DFT results

formula; space group; case; theory; remark; result
tetragonal HfSnSi2O8; I-4m2; Al atom occupying a Si lattice site (Al_{Si}) (site 2 of 2), 1-in-6 replacement; PBEsol; -; substitution energy E_sub 2.48 eV
hexagonal RbFeCl3; P63/mmc; -; LDA; -; net magnetization 0.80 μB per atom
Pt2TeS3; -; sheet; PBE; doubtful: the cell and its end members may not have kept one structure; mixing energy relative to isostructural PtTe2 and PtS2 sheets 21.48 meV atom⁻¹
monoclinic GeSi4C (010); Cm; slab thickness = 5.4 Å; PBEsol; -; mean density of states in a window of roughly ±0.2 eV centred on EF 0.556 states/eV per atom
monoclinic Ge2HfSi3N8; Pm; -; PBEsol; doubtful; formation energy from the elements -0.87 eV atom⁻¹
hexagonal ordered W0.5Mo0.5S2; P-6m2; neutral W-site vacancy (V_{W}), cell size N_atoms = 24; PBE+D3(BJ); -; "average displacement of first-nearest-neighbor atoms away from the defect site -0.001 Å; maximum host-atom displacement Δr_max 0.078 Å"
rhombohedral Lu2IrAgBi2; R3m; neutral Ir-site vacancy (V_{Ir}), cell size N_atoms = 24; PBE; -; mean density of states in a window of roughly ±0.4 eV centred on EF 0.216 states/eV per atom
rhombohedral B2NP (11-20); R3m; slab thickness = 8.6 Å; r2SCAN; -; "mean nearest-neighbour distance 1.633 Å; film thickness (nucleus to nucleus) 8.111 Å; minimum distance between any two atoms 1.482 Å"